First-principles data

formula & method & remark & κ$_{AF}$(300 K) [W/m·K] & heat diffusivity at 300 K [mm²/s] \\
\hline
glassy Sn$_{0.64}$Zn$_{0.25}$Ge$_{0.11}$O$_{1.75}$ & r2SCAN+rVV10 & a learned potential made the glass; this method failed its lab check; its conductivities tend to be low & 0.790 & 0.314 \\
glassy Zn$_{0.42}$Ge$_{0.3}$Si$_{0.2}$In$_{0.08}$O$_{1.54}$ & r2SCAN+rVV10 & a learned potential made the glass; this method failed its lab check; its conductivities tend to be low & 0.654 & 0.284 \\
glassy Ge$_{0.31}$Se$_{0.69}$ & r2SCAN+rVV10 & a learned potential made the glass; this method failed its lab check; its conductivities tend to be low & 0.153 & 0.121 \\
glassy Zn$_{0.5}$Ge$_{0.3}$W$_{0.2}$O$_{1.7}$ & r2SCAN+rVV10 & a learned potential made the glass; this method failed its lab check; its conductivities tend to be low & 0.606 & 0.261 \\
glassy Ta$_{0.68}$Al$_{0.32}$O$_{2.18}$ & r2SCAN+rVV10 & a learned potential made the glass; this method failed its lab check; its conductivities tend to be low & 0.716 & 0.320 \\
glassy Si$_{0.71}$Sr$_{0.19}$La$_{0.1}$O$_{1.76}$ & r2SCAN+rVV10 & a learned potential made the glass; this method failed its lab check; its conductivities tend to be low & 0.652 & 0.350 \\
glassy C-H (9 at.% H, balance C, 2.375 g/cc) & r2SCAN+rVV10 & a learned potential made the glass; this method failed its lab check; its conductivities tend to be low & 1.71 & 0.926 \\
amorphous Hf67Sr33 oxide & r2SCAN+rVV10 & a learned potential made the glass; this method failed its lab check; its conductivities tend to be low & 0.709 & 0.308 \\
amorphous Si66Al34 oxynitride with 60% N & r2SCAN+rVV10 & a learned potential made the glass; this method failed its lab check; its conductivities tend to be low & 1.31 & 0.609 \\
glassy Ge$_{0.47}$Sb$_{0.19}$Se$_{0.34}$ & r2SCAN+rVV10 & a learned potential made the glass; this method failed its lab check; its conductivities tend to be low & 0.191 & 0.132 \\
glassy silicon zirconium boron oxynitride (Zr/(Si+Zr+B) = 0.21, B/(Si+Zr+B) = 0.09, N/(N+O) = 0.16) & r2SCAN+rVV10 & a learned potential made the glass; this method failed its lab check; its conductivities tend to be low & 0.775 & 0.413 \\
glassy Sb$_{0.11}$Se$_{0.89}$ & r2SCAN+rVV10 & a learned potential made the glass; this method failed its lab check; its conductivities tend to be low & 0.130 & 0.101 \\
glassy Zr$_{0.54}$Al$_{0.23}$Sc$_{0.23}$O$_{1.77}$ & r2SCAN+rVV10 & a learned potential made the glass; this method failed its lab check; its conductivities tend to be low & 1.13 & 0.439 \\
glassy Si$_{0.56}$Al$_{0.38}$Ca$_{0.06}$O$_{1.75}$ & r2SCAN+rVV10 & a learned potential made the glass; this method failed its lab check; its conductivities tend to be low & 0.914 & 0.497 \\
glassy Si-H-N-C (29 at.% H, 18 at.% N and 6 at.% C, balance Si, 2.487 g/cc) & r2SCAN+rVV10 & a learned potential made the glass; this method failed its lab check; its conductivities tend to be low & 0.789 & 0.391 \\
glassy Zr$_{0.77}$Nb$_{0.23}$O$_{2.12}$ & r2SCAN+rVV10 & a learned potential made the glass; this method failed its lab check; its conductivities tend to be low & 1.01 & 0.408 \\